First-principles data

rhombohedral YOF, Br replacing O by DFT-r2SCAN (remark: this charge state isn't settled) => distance from the Br atom to its nearest neighbour, Y (charge -3) 2.63 Å, displacement of the Br atom from the lattice site (charge -3) 0.47 Å